[r2SCAN] Ir2Fe (Immm): ΔEf = 0.0 eV atom⁻¹